Crystal	Space group	Method	Result	measured
BaSrAg₄Ge₂Si₂	Amm2, No. 38	DFT (r2SCAN)	density 6.591 g/cm³; mean NN distance 2.693 Å; cell parameter a 6.373 Å; unit-cell parameter b 6.388 Å; c-axis length 10.62 Å; mean nearest-neighbour (NN) distance of strontium for a coordination number of 16 3.441 Å	-
NaGaO₂	R-3m, No. 166	hybrid DFT (HSE06)	density 4.221 g/cm³; mean NN distance 2.036 Å; cell parameter a 3.020 Å; c-axis length 18.63 Å; mean Na-site bond distance (CN = 2) 2.088 Å	NaGaO2 (β-NaFeO2 type, Pna21): density = 3.91 g/cm³
Hg₂GeTe₄	I-42m, No. 121	hybrid DFT (HSE06)	density 6.626 g/cm³; mean NN distance 2.667 Å; cell parameter a 6.496 Å; c-axis length 11.69 Å; mean Hg-site bond distance (CN = 4) 2.842 Å	-
Ba₂Ca₂Au₄As₃P	Cm, No. 8	DFT (r2SCAN)	density 7.941 g/cm³; mean NN distance 2.794 Å; cell parameter a 18.68 Å; unit-cell parameter b 4.454 Å; c-axis length 7.721 Å; conventional-cell β 114.4 °	-
Ca4Al3GaAs4O4	P1	DFT (r2SCAN)	density 3.618 g/cm³; mean NN distance 2.084 Å; cell parameter a 6.554 Å; unit-cell parameter b 6.801 Å; c-axis length 6.948 Å; mean Ca-site bond distance (CN = 3) 2.315 Å	-
CuPd2In	Fm-3m	DFT (r2SCAN)	density 10.64 g/cm³; mean NN distance 2.707 Å; cell parameter a 6.251 Å; mean Cu-site bond distance (CN = 8) 2.707 Å	-
CdAl₂Te₂Se₂	C2, No. 5	hybrid DFT (HSE06)	density 4.645 g/cm³; mean NN distance 2.511 Å; cell parameter a 8.410 Å; unit-cell parameter b 11.25 Å; c-axis length 6.003 Å; conventional-cell β 133.2 °	-
LaScSe₃	Pnma, No. 62	DFT (r2SCAN)	density 5.384 g/cm³; mean NN distance 2.738 Å; cell parameter a 7.552 Å; unit-cell parameter b 10.06 Å; c-axis length 6.831 Å; mean Sc-site bond distance (CN = 6) 2.692 Å	-
Sc₃SbBi₂	P-3m1, No. 164	DFT (r2SCAN)	density 7.031 g/cm³; mean NN distance 2.973 Å; cell parameter a 4.216 Å; c-axis length 10.35 Å; mean Sc-site bond distance (CN = 6) 2.984 Å	-
Mo3Si4Ge2	C2	DFT (r2SCAN)	density 7.258 g/cm³; mean NN distance 2.569 Å; cell parameter a 4.650 Å; unit-cell parameter b 8.077 Å; c-axis length 6.645 Å; conventional-cell β 90.24 °	-
Fr2NbSeICl4	I4mm	DFT (r2SCAN)	density 4.510 g/cm³; mean NN distance 2.789 Å; cell parameter a 7.838 Å; ⟨dNN⟩ for Cl 2.411 Å; ⟨dNN⟩ for I 3.136 Å	-
ScRhZnAu	Pmmm, No. 47	DFT (r2SCAN)	density 10.70 g/cm³; mean NN distance 2.728 Å; cell parameter a 3.742 Å; unit-cell parameter b 3.971 Å; c-axis length 4.285 Å; mean Zn-site bond distance (CN = 12) 2.831 Å	-